Simulation summary

| formula | symmetry | functional | remark | bulk modulus B_0 [GPa] |
|---|---|---|---|---|
| ordered In0.8Ga0.2P0.6As0.4 | No. 160 | MACE-MPA-0 (machine-learned potential) | - | 60 |
| Al6N5As | No. 157 | DFT (PBEsol) | - | 166 |
| Rb2CdFCl3 | No. 71 | SevenNet-l3i5 (machine-learned potential) | - | 21 |
| Mn2OsSi | No. 216 | PET-OMat-S (machine-learned potential) | not the ground state | 250 |
| HfNbRuZn | I4/mmm | HSE06 hybrid DFT | - | 169 |
| NiPtCu8 | No. 83 | PET-OMat-S (machine-learned potential) | - | 158 |
| TiVS2Te2 | No. 187 | rVV10 | - | 41 |
| Co2AgGa2 | P-3m1 | PET-OMat-S (machine-learned potential) | - | 114 |
| Mg3GaN3 | No. 123 | SevenNet-0 (machine-learned potential) | - | 116 |
| TiZnIn2 | No. 123 | DFT (PBEsol) | - | 96 |
| Ga5AlNP5 | No. 8 | PET-MAD-S 1.6 (machine-learned potential) | - | 88 |
| PdNi2AgSn2 | Cmmm | MACE-MPA-0 (machine-learned potential) | - | 94 |